- CGe2Si (#115), Al(Si) defect, 1 out of 8: GFN1-xTB (tight binding) density of states within about 0.4 eV of the Fermi energy 0.209 states/eV per atom
- N3Nb2Ta (#8), C(N) defect (next to 3 Nb and 3 Ta), 1 out of 18: vdW-DF-C09 (remark: doubtful) density of states within about 0.4 eV of the Fermi energy 0.174 states/eV per atom